First-principles data

| formula | symmetry | functional | net magnetization [Bohr magnetons per atom] |
|---|---|---|---|
| NaLiN2 | P63/mmc | r²SCAN | 0.00 |
| Ca2Zr3O8 | P21 | r²SCAN | 0.00 |